Computed values

Q: What does r²SCAN give for a Ga atom (bonded to 4 O; 3.63 Å from the defect) at an O vacancy (charge +2; the missing O was bonded to 1 Ga and 2 Zn; nearest metals Ga at 2.0 Å, Ga at 3.0 Å, Zn at 3.0 Å, Zn at 3.0 Å and Ga at 3.1 Å) in a-InGaZnO4 (cooling rate 270 K/ps) (remark: not checked against measurements; a learned potential made the glass; includes a lasting rearrangement of the glass; without the cell's charged background, about 0.2 eV higher per unit of positive charge; with the core hole its sign may differ)?
A: The Ga 1s binding energy shift in the initial-state approximation, relative to the Ga mean in the pristine film is 0.07 eV and the initial-state Ga 1s core-level binding energy shift relative to the same atom in the defect-free structure is -0.16 eV.